Computed values

Crystal	Case	Method	Remark	Interlayer spacing between layers 7 and 8 from the bottom (nearest atomic planes) [Å]
AbA BcB CaC AbA BcB CaC AbA BcB-stacked 8-layer WSe₂	anion positions in capital letters, lowest atomic plane first	optB86b-vdW	not checked against measurements	3.198